DFT results

| Crystal | Space group | Case | Functional | Remark | Result |
|---|---|---|---|---|---|
| NaAg4Sb2 | R-3m, rhombohedral | uniaxial strain ∥ [1-100]: +1.5% | GGA-PBEsol | - | volume 21.9 Å³ per atom |
| HfGeSi4N8 | I-4 | +1.5% uniaxial strain along [001] | GGA-PBEsol | doubtful | hole mass (harmonic mean over directions) 2.078 m_e |
| Ga2Al5BN8 | P3m1 | - | MACE-MPA-0 (machine-learned potential) | - | volume 10.4 Å³ per atom |
| cubic perovskite RbCaF3 | - | - | GGA-PBEsol | without LO-TO splitting | highest zone-center phonon 408 cm⁻¹ |
| InGaPSb | P3m1 | -2.4% biaxial strain in the (0001) plane | MACE-MPA-0+D3(BJ) (machine-learned potential) | - | energy relative to the unstrained cell 12.26 meV/atom; mean in-plane stress, positive in tension -3.086 GPa |
| PtCu2 | I4/mmm, tetragonal | - | GGA-PBEsol | - | volume 12.5 Å³ per atom |
| RuPt2NiSi2 | R-3m, rhombohedral | - | WC | - | density of states within about 0.2 eV of the Fermi level 0.893 states/eV per atom |
| Ru3NiCuAl3 | Amm2, orthorhombic | ε_biax = +1% in the (001) plane, all other strains zero | GGA-PBE | - | density of states within about 0.2 eV of the Fermi level 0.955 states/eV per atom; energy relative to the unstrained cell 3.508 meV/atom; mean in-plane stress, positive in tension 4.237 GPa |
| WMo3Te8 | Imm2 | +4.5% shear strain between [001] and [010] | rev-vdW-DF2 | doubtful | electron effective mass 0.48 electron masses |
| K4Co3O5 | P-1 | - | PBE+U | - | volume 16.9 Å³ per atom |
| Sr2ZrSnO6 | P4/m | -1% biaxial strain in the (110) plane | GGA-PBEsol | - | volume 13.4 Å³ per atom |
| Li3Ni2NbO6 | C2/m, monoclinic | - | r²SCAN | - | magnetic moment 0.00 μB per atom |
| Hf3S4Se2 | - | two-dimensional (2D) nanosheet, biaxial strain ε∥ = -1.5% | GGA-PBE | doubtful | electron effective mass 0.37 electron masses |
| ordered In0.5Al0.5Sb | P3m1, trigonal | +1.5% uniaxial deformation along [11-20], cell otherwise fixed | r²SCAN | - | energy relative to the unstrained cell 1.941 meV/atom; uniaxial stress, positive in tension 1.264 GPa |
| Tl2As2HfS6 | P-3, trigonal | - | GLLB-SC | - | calculated band gap 2.82 eV |
| ordered Ga0.5Al0.5P | Cm, monoclinic | - | r²SCAN+D3(BJ) | - | formation energy -0.61 eV per atom |
| Rh4NiGa2Sb | Pbam | - | GGA-PBE | - | lattice constant a 5.568 Å; lattice constant b 10.50 Å; lattice constant c 4.039 Å |
| calcite-type GaBO3 | - | - | r²SCAN | - | elastic constant C33 297.3 GPa; elastic constant C44 93.46 GPa; Poisson's ratio (Hill average) 0.270; longitudinal speed of sound in a polycrystal 8.632 km/s; transverse speed of sound in a polycrystal 4.849 km/s; elastic Debye temperature 785.0 K |
| TaCo | P-6m2, hexagonal | - | GGA-PBEsol | - | volume 14.1 Å³ per atom |
| Y3Ag4 | R-3, rhombohedral | - | PET-OMat-S (machine-learned potential) | - | formation energy -0.33 eV per atom |
| Sc4Ir7Co | C2/m, monoclinic | uniaxial strain ∥ [001]: +2.4% | MACE-MPA-0 (machine-learned potential) | - | volume 16.6 Å³ per atom |
| TiHfCN | P4/mmm, tetragonal | +1.6% uniaxial deformation along [001], cell otherwise fixed | GGA-PBE | - | density of states within about 0.2 eV of the Fermi level 0.321 states/eV per atom; mean Fermi velocity 6.231 10⁵ m/s; energy relative to the unstrained cell 4.857 meV/atom; uniaxial stress, positive in tension 8.535 GPa |
| ordered Hf0.4Zr0.6N | R-3m, rhombohedral | - | r²SCAN | - | formation energy -1.92 eV per atom |
| ordered In0.8Al0.2P0.4Sb0.6 | R3m, rhombohedral | biaxially strained by +0.75% in the (0001) plane | DFT-LDA | - | energy relative to the unstrained cell 1.102 meV/atom; mean in-plane stress, positive in tension 0.805 GPa |
| ordered GeSe0.4Te0.6 | R-3m, rhombohedral | - | GGA-PBEsol | - | volume 24.0 Å³ per atom |
| orthorhombic Ti3Sn | - | biaxially strained by +1% in the (010) plane | GGA-PBE | - | density of states within about 0.2 eV of the Fermi level 1.046 states/eV per atom; energy relative to the unstrained cell 1.752 meV/atom; mean in-plane stress, positive in tension 1.560 GPa |
| Al2B2N3As | Pmm2 | at 6 GPa | HSE06@PBE | - | calculated smallest direct gap 1.137 eV |
| PtPd2NiSi4 | P4mm, tetragonal | biaxially strained by -3.6% in the (001) plane | GGA-PBEsol | doubtful: the k-mesh, or the interpolation on it, may be too coarse | density of states within about 0.2 eV of the Fermi level 0.283 states/eV per atom |
| NaAl2NbO6 | P4mm, tetragonal | - | DFT-LDA | doubtful: it relaxed to a cell whose proportions differ from the given one's by over 8% | formation energy -2.61 eV per atom |
| antimonselite (Sb2Se3) | - | biaxially strained by +2% in the (100) plane | r²SCAN+D3(BJ) | - | hole mass (harmonic mean over directions) 0.608 m_e; energy relative to the unstrained cell 4.571 meV/atom; mean in-plane stress, positive in tension 1.303 GPa |
| InTe | - | two-dimensional (2D) nanosheet | r²SCAN | without LO-TO splitting | highest zone-center phonon 204 cm⁻¹ |
| Rb4Pd3Ni3S8 | C2, monoclinic | biaxially strained by +2% in the (001) plane | r²SCAN | - | calculated band gap 1.14 eV |